First-principles data

a mean-field microkinetic model on optB88-vdW//rev-vdW-DF2 (worse than guessing on published processes) predicts that thermal ALD of TiSi2 on Si-terminated C54-TiSi2(111) from Ti(N(CH3)2)4, then SiH4, then H2 (doses: 10 Pa for 2 s then 100 Pa for 10 s then 100 Pa for 10 s, with 5 s purges) (remark: this model missed its lab check; growth from the precursor alone may be false; the model has no sink for the precursor's carbon, so any that stays limits growth; saturation is unsure, as dense layers rebuild the surface; no growth of TiSi2, with solid SiC favoured; that may be false, as this functional puts deposition too far uphill; the precursor alone deposits more if its residues can form a compound) has a net Si growth per cycle (200 °C) of 0.028 atoms/nm², a net Ti growth per cycle (200 °C) of 0.014 atoms/nm², a net Si growth per cycle (300 °C) of 0.026 atoms/nm², a net Ti growth per cycle (300 °C) of 0.013 atoms/nm², a net Si growth per cycle (400 °C) of 0.070 atoms/nm² and a net Ti growth per cycle (400 °C) of 0.035 atoms/nm². RPBE//rev-vdW-DF2 predicts that CH3N(CH2)CH3 adsorbed on Al/Rh-terminated RhAl(110) (remark: the same calculation in rev-vdW-DF2 missed its lab check) has a formation energy (against CH4(g), NH3(g) and H2(g)) of 3.64 eV. DFT (r2SCAN) gives an H atom (of a hydroxyl; nearest O at 0.976 and 2.17 Å; its O has In at 2.24 Å (which has 6 O), In at 2.25 Å (6 O), In at 2.26 Å (5 O)) at interstitial H (charge -1; as a hydroxyl; nearest metals In at 2.7 Å, In at 2.8 Å, In at 2.8 Å, Ga at 2.8 Å and Ga at 2.9 Å) in underdense amorphous InGaZnO₄ of density 4.75 g/cm³ (remark: such values missed their lab check, which had only other elements; a learned potential made the glass; it may ionize in a larger cell; metals trap two of the electrons, and in HSE06 such forms are almost never as stable as charge +1; includes a lasting rearrangement of the glass) a quadrupole coupling C_Q of ²H of 0.266 MHz and a field-gradient asymmetry η of 0.04. dielectric-dependent range-separated hybrid r2SCAN predicts that germanium atom replacing sulfur in a free-standing 1T-HfS₂ monolayer (remark: depends on the cell's size; such values missed their lab check) has a transition level above valence band (+1/0) of 1.75 eV, a transition level below conduction band (+1/0) of 1.31 eV and a transition level relative to the vacuum level (+1/0) of -5.75 eV. r2SCAN+rVV10 predicts that a short-circuited SrRuO₃/PbTiO₃/SrRuO₃ (001) capacitor with a tetragonal P4mm film and RuO₂-terminated electrodes (17 cation-containing layers, PbO facing the electrodes, film at -1% equibiaxial strain, cubic SrRuO₃ perovskite strained into registry with it, atomically abrupt, monodomain) (remark: not checked against measurements; carriers spilled into the film in r2SCAN+rVV10, so barriers and fields reflect a pinned band edge, not the interface) has an out-of-plane zero-field polarization of the structure in the film's middle of 80.3 μC/cm². hybrid DFT (HSE06) gives a Ga dangling bond (backed by three N) near the interface of Si3N4 on the polar faces of Al0.25Ga0.75N (0.6 Å into the Al0.25Ga0.75N from interface 1, the metal face, (0001), of Al0.25Ga0.75N against Si3N4, total charge 0, reaction: Ga-H + HF → Ga-F + H2) (remark: one path at one site in one model; the bonds that change differ from those named; a doubtful saddle; no saddle lies above both ends; not checked against measurements) an energy of the transition state relative to the neutral passivated site alone and HF in the gas of 2.09 eV. harmonic transition-state theory on r2SCAN+rVV10//rev-vdW-DF2 predicts that the reaction RhCl(PF3)2* → Rh(PF3)2* + Cl* on Rh(111) precovered with 3.8 NH per nm² (1.57 nm² cell) (remark: the same calculation in rev-vdW-DF2 missed its lab check on clean surfaces' barriers; it may split as it lands; the slab's lower magnetic state isn't used; may be too fast, as any rise to the separated fragments isn't counted) has a log10 of the forward rate constant in s⁻¹ (200 °C) of 8.7, a log10 of the forward rate constant in s⁻¹ (300 °C) of 9.4 and a log10 of the forward rate constant in s⁻¹ (400 °C) of 10.0. ωB97M-V//ωB97X-D3(BJ) gives homolytic cleavage of the As–F bond in gaseous AsF (remark: not checked against measurements) a bond dissociation energy at 0 K of 4.23 eV. scalar-relativistic LDA predicts that a two-atom system of uncharged Y and Nb in free space (unrestricted formalism, lowest electronic state obtained) (remark: the basis may hold a barely bound electron too tightly; unlike r2SCAN's) has a net number of unpaired spins (0.35 Å apart) of 2. DFT (r2SCAN) predicts that hydrogen interstitial (H_i) in a-In-Ga-Zn-O with In:Ga:Zn = 2:1:2 (averaged over samples) (remark: a learned potential made the glass; the activation energy is too high, to judge by measurements) has a long-range migration barrier from the deepest site (charge +1) of 1.31 eV. PBEsol ΔSCF on r2SCAN+rVV10 geometries gives a Hf atom (in C8H12HfNO2; bonded to N, 2 O and 5 C, and to O of the surface) of the adsorbed product of the step O-Hf(C5H5)(NMe2)2* + HCOOH → O-Hf(C5H5)(NMe2)(O2CH)* + HNMe2 (earlier: HfCp(NMe2)3 binds at O-H and loses NMe2 as HNMe2) on α-cristobalite SiO₂(101) with 4.9 Q³ silanols/nm² (adsorbed at an areal density of 0.61/nm²) (remark: its lab check passed, but had no case like this; its calibration, in a metal, may not carry over; the product may have lower forms; less sure for a transition metal in a compound) a core-level Hf 4f7/2 binding energy (from the vacuum level of the adsorbate-free surface, calibrated to one measured line) of 21.35 eV. HSE06 on r2SCAN geometries predicts that a Zn atom (bonded to 4 O at 1.97 to 2.16 Å) in amorphous oxide with a metal composition of In:Ga:Zn = 1:1:2 (sample 2, generated by quenching, no defect introduced) (remark: such values missed their lab check; a learned potential made the glass) has a quadrupole coupling C_Q of ⁶⁷Zn of 19.8 MHz. CCSD(T)//PBE0-D3(BJ) gives the gas-phase reaction Al(CH3O)Cl2 → Al(HCHO)Cl + HCl (remark: not checked against measurements) a reaction enthalpy at 298 K of 376.7 kJ/mol. DFT (r2SCAN) predicts that Fe_Ga at the As core of the 90° Shockley partial dislocation in cubic gallium arsenide GaAs (F4̄3m, no. 216) (Burgers vector 1/6⟨112⟩, line along ⟨110⟩, glide plane (111), core structure: glide set, with the double-period reconstruction, one defect per 16.0 Å of line) (remark: this method missed its lab check in Si; includes the potential of a charged line, which depends on the cell) has a binding energy to the dislocation (positive if they attract, charge -1) of 0.75 eV. ωB97M-V/SMD//B3LYP-D4 with no outer waters and a literature proton hydration energy gives the aqueous half-reaction [CuF3(H2O)]⁻ + e⁻ ⇌ [CuF3]²⁻ + H2O (remark: this method missed its lab check; the method's mean absolute error on like measurements is 0.49 V) a standard reduction potential vs SHE of -0.41 V. DFT (r2SCAN) predicts that an O atom (bonded to 1 In and 3 Zn; 2.57 Å from the defect) at interstitial H (charge -1; as H on metal; nearest metals Zn at 1.9 Å, In at 2.0 Å, In at 2.2 Å, Zn at 3.2 Å and Ga at 3.3 Å) in amorphous oxide with a metal composition of In:Ga:Zn = 5:1:6 (remark: such values missed their lab check; a learned potential made the glass; usually not the lowest form at this charge) has a quadrupole coupling C_Q of ¹⁷O of -2.82 MHz and a field-gradient asymmetry η of 0.33. PBEsol on rescaled r2SCAN geometries predicts that the F-N pair (F on Cu's site and interstitial N) in Cu (Fm-3m) (108-site supercell, 3.21 Å apart, sharing no host neighbours, N beside 6 Cu) (remark: not checked against measurements) has a binding energy (positive if they attract) of 0.266 eV. LAK predicts that Ni2Si (Pnma) (r2SCAN structure, axes b < a < c) has a ballistic conductance per area (across the (001) plane) of 0.592 ×10¹⁵ S/m², a ballistic conductance per area (across the (100) plane) of 0.664 ×10¹⁵ S/m², a ballistic conductance per area (across the (010) plane) of 0.624 ×10¹⁵ S/m², a ballistic conductance per area (across the (110) plane) of 0.658 ×10¹⁵ S/m², a ballistic conductance per area (across the (101) plane) of 0.667 ×10¹⁵ S/m² and a ballistic conductance per area (across the (011) plane) of 0.621 ×10¹⁵ S/m². HSE06+rVV10 on r2SCAN+rVV10 geometries gives one Mo atom on a free-standing 1H-MoSe₂ sheet with an O impurity on one Se site of the upper surface (remark: not checked against measurements; assumes that the spin changes freely) a barrier to pass through the sheet from its deepest site of 2.11 eV. r2SCAN+rVV10 on rescaled rev-vdW-DF2 geometries gives Zn substituting for one Al atom at a depth of 4.1 Å in Al/Co-terminated CoAl(110) (remark: the same calculation in rev-vdW-DF2 missed its lab check on pure metals; the slab may have a lower magnetic state) a substitution energy (Zn taken from solid Zn, Al returned to solid Al) of 1.28 eV. transition-state theory on optB88-vdW//r2SCAN+rVV10 gives the reaction MoCl5 → MoCl4* + Cl* at a full inhibitor layer of 3-hexyne (bound by hexyne + H* → C6H11*; 2.7 per nm²) on amorphous MoO₃, OH coverage 4.1 nm⁻² (native MoOx model) (surface cell area 1.46 nm², p = 10 Pa) (remark: not checked against measurements; an unconfirmed saddle; may be too low, as electrons probably enter the slab's coarsely sampled conduction band; one patch of a glass that a learned potential made; with estimated vibrations) a log10 of the forward rate per site in s⁻¹, ignoring the reverse reaction (400 °C) of 4.1. ωB97M(2)//PBE0-D3(BJ) predicts that the gas-phase reaction SiH3(NsBu2) → SiH2(NsBu2) + H has a bond dissociation enthalpy at 298 K of 373.2 kJ/mol. r2SCAN-D4//ωB97X-D3(BJ) predicts that gaseous ZnCl2(thf) (name: dichloro(tetrahydrofuran)zinc) (remark: not checked against measurements) has a vertical ionization energy of 9.82 eV, an adiabatic ionization energy of 9.55 eV, an adiabatic electron affinity of 0.68 eV and an anion vertical detachment energy of 2.12 eV. DFT (r2SCAN) predicts that a pair of carbon interstitials in cubic Ir (Fm3̄m, no. 225) (108-site cell, pair separation 4.71 Å, no common host neighbours, 6 Ir neighbours per C) has a change in the relaxation volume on pairing of 0.0 Å³, a largest displacement of a host atom of 0.12 Å, a Bader charge of C of -0.61 e and a shortest C-Ir distance of 2.02 Å.